r2SCAN+rVV10 gives a free-standing Hf₀.₅Zr₀.₅O₂ slab (parent phase: polar orthorhombic Pca21, orientation: (010), cation layers: 6) (c is the polar axis, cation planes alternate between Hf and Zr, in-plane strain +3% (biaxial), nothing adsorbed) (remark: not checked against measurements) a spacing between cation layers 1 and 2 (counted from the surface, mean of both faces) of 2.183 Å, a spacing between cation layers 2 and 3 (counted from the surface, mean of both faces) of 2.655 Å and a spacing between cation layers 3 and 4 (counted from the surface, mean of both faces) of 2.257 Å.

r2SCAN+rVV10 predicts that a free-standing HfO₂ slab (parent phase: polar orthorhombic Pca21, orientation: (101), cation layers: 4) (bulk polarization along c, pristine surfaces) (remark: not checked against measurements) has a spacing between cation layers 1 and 2 (counted from the polarization's positive face) of 1.323 Å, a spacing between cation layers 2 and 3 (counted from the polarization's positive face) of 2.119 Å and a spacing between cation layers 3 and 4 (counted from the polarization's positive face) of 1.531 Å.

r2SCAN+rVV10 predicts that a free-standing ZrO₂ slab (parent phase: polar orthorhombic Pca21, orientation: (011), cation layers: 12) (polar axis: c, supercell: 1×2, negative-to-positive face transfer: 1 O²⁻ per 76 Å²) (remark: not checked against measurements) has a spacing between cation layers 1 and 2 (counted from the polarization's positive face) of 1.496 Å, a spacing between cation layers 2 and 3 (counted from the polarization's positive face) of 1.882 Å, a spacing between cation layers 3 and 4 (counted from the polarization's positive face) of 1.750 Å, a spacing between cation layers 4 and 5 (counted from the polarization's positive face) of 1.803 Å, a spacing between cation layers 5 and 6 (counted from the polarization's positive face) of 1.779 Å and a spacing between cation layers 6 and 7 (counted from the polarization's positive face) of 1.799 Å.